Calculations on a Zn atom (bonded to 4 O; 3.07 Å from the defect) at an O vacancy (charge 0; the missing O was bonded to 1 In, 1 Ga and 1 Zn; nearest metals In at 1.6 Å, Ga at 1.6 Å, Zn at 2.7 Å, Zn at 3.1 Å and Ga at 3.4 Å) in amorphous InGaZnO4 with LAK on r2SCAN geometries (remark: such values missed their lab check; a learned potential made the glass) yield a ⁶⁷Zn quadrupole coupling C_Q (eQV_zz/h) of -25.7 MHz.